Simulation summary

With r2SCAN shifted to the HSE06 gap, we obtain for ErNbO4 (C2/c) (remark: 4f levels left out) a direct optical absorption onset E_onset at 1 μm⁻¹ of 5.40 eV, a calculated blueshift of the absorption onset from the bandgap of 0.17 eV, a direct optical absorption onset E_onset at 10 μm⁻¹ of 5.67 eV, an α at 589 nm (direct transitions only) of 0.00 per μm and a photovoltaic efficiency limit of a 0.5 μm film from direct optical transitions of 0.0 %.

With r²SCAN, we obtain for CaPdAu3 (Cmcm) an occupation n_4d per Pd atom of 9.5, a Pd 4d-band center vs. E_F (occupied states) of -2.58 eV, an occupation n_5d per Au atom of 9.8 and an Au 5d-band center vs. E_F (occupied states) of -4.37 eV.

Calculations on Sr2LaUS6 (P21/c) with r2SCAN+rVV10 yield a total magnetic moment per atom of 0.00 μB per atom.

Calculations on Y4SiCBi (Cmcm) with r²SCAN yield a shear modulus of 42.7 GPa, an E-modulus of 107 GPa, a transverse contraction ratio of 0.26, a ρ_calc of 5.71 g/cm³, an incompressibility K of 73.9 GPa and a universal anisotropy of 0.89.

Calculations on NdPtSn (Pnma) with r²SCAN yield an occupation n_5p per Sn atom of 2.9 and a Sn 5p-band center vs. E_F (occupied states) of -2.83 eV.

Calculations on La2MnNiSi4 (Amm2) with r²SCAN yield an electric field gradient (EFG) V_zz at manganese nuclei of -1.02 ×10²¹ V/m², an EFG asymmetry parameter η at the Mn site of 0.42, a magnitude of C_Q(Mn) of 8.13 MHz, a max. NQR freq. (Mn) of 2.36 MHz, an electric field gradient (EFG) V_zz at nickel nuclei of -0.19 ×10²¹ V/m² and an EFG asymmetry parameter η at the Ni site of 0.92.

Calculations on CuZnSb2 (Amm2) with r²SCAN yield a ρλ along the worst axis of 87.8 ×10⁻¹⁶ Ω m².

With r2SCAN shifted to the HSE06 gap, we obtain for Li3ZrV2S6 (C2/m) a n(589 nm) at 3° from the b axis of 2.66, a refractive index at 589 nm for light polarized nearly perpendicular to the ab plane of 2.72 and a RI at 589 nm (vibration direction 7° from a) of 3.39.